Calculations on the reaction O-H* + Ru(EtCp)2 → O-Ru(EtCp)* + EtCpH (Ru(EtCp)2 = bis(ethylcyclopentadienyl)ruthenium) at a full inhibitor layer of CF3COOH (bound by CF3COOH + OH* → C2O2F3* + H2O; 3.4 per nm²) on amorphous SiO2 with 4.1 OH per nm² (1.45 nm² cell, gas at 10 Pa) with transition-state theory on rev-vdW-DF2//r2SCAN+rVV10 (remark: not checked against measurements; a higher saddle may lie on the way; crowded by its periodic images; from a constrained structure, not a true saddle; one patch of a glass that a learned potential made; the slab has a lower form; with estimated vibrations) yield a log10 of the surface reaction rate constant relative to the adsorbed state, k in s⁻¹, T = 250 °C of -23.1.
Calculations on the reaction MoCl5 → MoCl4* + Cl* at a full inhibitor layer of ethanol (bound by EtOH + OH* → C2H5O* + H2O; 5.4 per nm²) on amorphous Al$_2$O$_3$ with 7.2 OH/nm² (1.11 nm² supercell, gas pressure 10 Pa) with transition-state theory on optB88-vdW//r2SCAN+rVV10 (remark: not checked against measurements; from a constrained structure, not a true saddle; one patch of a glass that a learned potential made; the slab has a lower form; the top may be a constrained point on the way into the layer; with estimated vibrations) yield a log10 of the surface reaction rate constant relative to the adsorbed state, k in s⁻¹, T = 400 °C of 4.4.